| formula | space group | system | method | remark | result |
|---|---|---|---|---|---|
| Ta3MnRu2 | - | (110) slab, thickness ≈ 9 Å | DFT (PBEsol) | doubtful | density of states within about 0.2 eV of the Fermi level 0.854 states/eV per atom |
| Hf4NiGe | I422 | (100) surface, 9.7 Å film | HSE06 hybrid DFT | - | density of states within about 0.2 eV of the Fermi level 0.792 states/eV per atom |
| Y2Sc3 (110) | I4/mmm, tetragonal | 9.5 Å thick film | BEEF-vdW | - | density of states within about 0.2 eV of the Fermi level 2.388 states/eV per atom |
| NbReS4 | P-1, triclinic | freestanding sheet, 2-layer stack | DFT-LDA | - | density of states within about 0.2 eV of the Fermi level 0.356 states/eV per atom |
| Ag2Zn3Ga2 (001) | C2/m, monoclinic | 6.5 Å thick film | r²SCAN+SOC | - | density of states within about 0.2 eV of the Fermi level 0.303 states/eV per atom |
| Ta3Ge2 | P4/mbm | - | DFT (PBEsol) | - | density of states within about 0.2 eV of the Fermi level 0.552 states/eV per atom |
| Ta5Nb4Ru | P4/mmm, tetragonal | - | r²SCAN+SOC | - | density of states within about 0.2 eV of the Fermi level 1.045 states/eV per atom |
| YFeB (100) | P4/nmm, tetragonal | 12.3 Å thick film | HSE06 hybrid DFT | - | density of states within about 0.2 eV of the Fermi level 0.380 states/eV per atom; spin polarisation near the Fermi level 12.25 %; largest spin moment on one atom 2.529 μB |
| CaCu9Cd2 | P4/mbm | (100) surface, 8.3 Å film | DFT-LDA | - | density of states within about 0.2 eV of the Fermi level 0.341 states/eV per atom |
| RuRh4 | R-3m, rhombohedral | - | r²SCAN+SOC | - | density of states within about 0.2 eV of the Fermi level 1.151 states/eV per atom |
| Fe4ZnGa (010) | C2/m, monoclinic | 6.0 Å thick film | HSE06 hybrid DFT | - | density of states within about 0.2 eV of the Fermi level 0.344 states/eV per atom; spin polarisation near the Fermi level -12.63 %; largest spin moment on one atom 3.113 μB |
| ordered Hf1.5Ti0.5Pd (110) | P4mm, tetragonal | 6.8 Å thick film | DFT (PBEsol) | - | density of states within about 0.2 eV of the Fermi level 1.186 states/eV per atom |
| SrY4Se5 | C2/m | (100) surface, 11.8 Å film | r²SCAN+SOC | - | density of states within about 0.2 eV of the Fermi level 0.409 states/eV per atom |
| NbMo5 (010) | C2/m, monoclinic | 6.7 Å thick film | r2SCAN meta-GGA | doubtful | density of states within about 0.2 eV of the Fermi level 0.897 states/eV per atom |
| Pt4Cu3Al | C2/m, monoclinic | - | DFT (PBEsol) | doubtful: it relaxed to a cell whose proportions differ from the given one's by over 8% | density of states within about 0.2 eV of the Fermi level 0.379 states/eV per atom; shear modulus (Hill average) 72.67 GPa; Young's modulus (Hill average) 196.6 GPa; elastic constant C11 313.1 GPa; elastic constant C12 171.2 GPa; elastic constant C13 202.2 GPa |
| Ru2Co5 | - | (0001) slab, parent-cubic {111} orientation, with a thickness of about 14 Å | HSE06 hybrid DFT | - | density of states within about 0.2 eV of the Fermi level 0.469 states/eV per atom; spin polarisation near the Fermi level -32.97 %; largest spin moment on one atom 2.133 μB |
| cherepanovite (rhodium monoarsenide) | - | (100)-oriented surface, 11.2 Å thick film | TM | - | density of states within about 0.2 eV of the Fermi level 0.631 states/eV per atom |
| Ba2PtGa (11-20) | R3m, rhombohedral | 6.7 Å thick film | r²SCAN+D3(BJ)-ATM | - | density of states within about 0.2 eV of the Fermi level 1.058 states/eV per atom |
| TaPtS2Se2 | Cm, monoclinic | - | HSE06+D3(BJ) | - | density of states within about 0.2 eV of the Fermi level 0.466 states/eV per atom |
| niobium gallium carbide MAX phase | P63/mmc, hexagonal | - | optPBE-vdW | - | density of states within about 0.2 eV of the Fermi level 0.448 states/eV per atom |
| ScZr2Co | - | (100) film, about 9 Å thick (on the ordered crystal's own axes), with Ni for the outermost Co | r2SCAN meta-GGA | - | density of states within about 0.2 eV of the Fermi level 1.225 states/eV per atom |
| Ca2Zn3In (010) | Cm, monoclinic | 6.8 Å thick film | DFT (PBEsol) | - | density of states within about 0.2 eV of the Fermi level 0.576 states/eV per atom |
| Ta2Pt3S2Se8 | C2/m | sheet, 1 layer | N12 | - | density of states within about 0.2 eV of the Fermi level 0.248 states/eV per atom |
| Zr2Ta3Si4 (010) | P21/c, monoclinic | 10.2 Å thick film | r2SCAN meta-GGA | - | density of states within about 0.2 eV of the Fermi level 0.471 states/eV per atom |
| YScSe2 (10-10) | P-3m1, trigonal | 9.9 Å thick film | MS-PBEl | doubtful | density of states within about 0.2 eV of the Fermi level 0.655 states/eV per atom |
| V4ZnAlC2 | P-6m2, hexagonal | - | HSE06 hybrid DFT | - | density of states within about 0.2 eV of the Fermi level 0.452 states/eV per atom |
| Y2RhSn | P21/m | (100) surface, 11.6 Å film | TASK | - | density of states within about 0.2 eV of the Fermi level 0.562 states/eV per atom |
| Sc4IrBi2 | I4/mcm | (101) surface, 12.3 Å film | r²SCAN+rVV10+SOC | - | density of states within about 0.2 eV of the Fermi level 0.577 states/eV per atom |
| CaMg3Cu3 (0001) | P63/m, hexagonal | 6.3 Å thick film | r²SCAN+D3(BJ)-ATM | - | density of states within about 0.2 eV of the Fermi level 0.502 states/eV per atom |
| Au3Cu (100) | I4/mmm, tetragonal | 7.9 Å thick film | DFT-LDA | - | density of states within about 0.2 eV of the Fermi level 0.306 states/eV per atom |
| Ag3GaAl2 (010) | Pmmn, orthorhombic | 17.5 Å thick film | r2SCAN meta-GGA | doubtful | density of states within about 0.2 eV of the Fermi level 0.227 states/eV per atom |
| Ge3Te4 | C2/m | (010) surface, 9.9 Å film | r2SCAN meta-GGA | - | density of states within about 0.2 eV of the Fermi level 0.257 states/eV per atom |